Computed values

DFT (PBEsol) run on Zn3STe2 (P3m1), +1% uniaxial strain along [1-100], other dimensions held (remark: doubtful: the gap is so narrow that the bands may be inverted) finished: directional harmonic mean hole mass ⟨1/mh*⟩⁻¹ = 0.224 m₀
HSE06 hybrid DFT run on Mo5Nb3 (Imm2) finished: calculated energy gap = 0.00 eV